Q: What does PBEsol give for Mg2SO in #123 (ε_biax = +0.5% in the (001) plane)?
A: The perpendicular strain ε_⊥ along the (001) normal is -0.255 %.

Task: estimate the LDA result for ordered In0.75Ga0.25Se in #121 (ε_biax = +0.5% in the (001) plane).
Answer: perpendicular strain ε_⊥ along the (001) normal -0.261 %

Task: estimate the r2SCAN result for Mo3P in I-42m (-3.6% biaxial strain in the (001) plane).
Answer: perpendicular strain ε_⊥ along the (001) normal 3.766 %

Q: What does PBEsol give for ordered Ge0.5Si0.5O2 in #113 (ε_biax = -1.2% in the (001) plane)?
A: The perpendicular strain ε_⊥ along the (001) normal is 0.719 %.

Task: estimate the r2SCAN result for magnesium chromite in #141 (ε_biax = +2% in the (001) plane).
Answer: perpendicular strain ε_⊥ along the (001) normal -2.745 %

Task: estimate the PBEsol result for TiVO4 in #109 (ε_biax = +0.75% in the (001) plane).
Answer: perpendicular strain ε_⊥ along the (001) normal -0.561 %

Q: What does PBE give for WTiO4 in #119 (ε_biax = +2% in the (001) plane)?
A: The perpendicular strain ε_⊥ along the (001) normal is -0.703 %.

Q: What does PBEsol give for PbSn4Se5 in I4/mmm (+0.8% biaxial strain in the (001) plane)?
A: The perpendicular strain ε_⊥ along the (001) normal is -0.129 %.

Q: What does LDA give for ZrSi5N8 in #82 (ε_biax = -1.5% in the (001) plane)?
A: The perpendicular strain ε_⊥ along the (001) normal is 2.252 %.

Task: estimate the PBEsol result for MgNd in #123 (ε_biax = +2% in the (001) plane).
Answer: perpendicular strain ε_⊥ along the (001) normal -2.398 %

Q: What does PBE give for Fe2Co2PtNi in #99 (ε_biax = +3.6% in the (001) plane)?
A: The perpendicular strain ε_⊥ along the (001) normal is -4.870 %.

Q: What does PBEsol give for BST50 in #123 (ε_biax = +3% in the (001) plane)?
A: The perpendicular strain ε_⊥ along the (001) normal is -1.744 %.